Computed values

Cr2O8RbSc (C2/m), sulfur atom occupying an oxygen lattice site (site 1 of 3), 1 out of 24; LDA (remark: doubtful: it includes the strain energy of another functional's geometry); substitution energy E_sub 3.08 eV